Simulation summary

compound, case, theory, remark, result
Si0.5Ge0.5(100)-2×1 with one H saturating the dangling bond of each dimer atom, "etch step (*Ge)(*Si)(*SiH)GeH + H2O(g) → (*Ge)(*SiH)GeH(OH) + *SiH (H2O breaking the Ge-Si back bond), initial Ge coordination: H 1.54, Si 2.40, Si 2.46, Ge 2.44 Å, 2.40 Å bond broken, cell area 1.22 nm²", r2SCAN+rVV10, one random arrangement of the alloy, length of the new Ge-O bond in the product 1.81 Å; length of the new Si-H bond in the product 1.48 Å
Ge(100)-2×1 with the dangling bond of every dimer atom saturated by one I, "etch step (*Ge)2(*GeI)GeI + H2O(g) → (*Ge)2(*GeI)Ge(OH) + HI(g) (H2O replacing I), 1.28 nm² supercell", r2SCAN+rVV10, -, length of the new Ge-O bond in the product 1.78 Å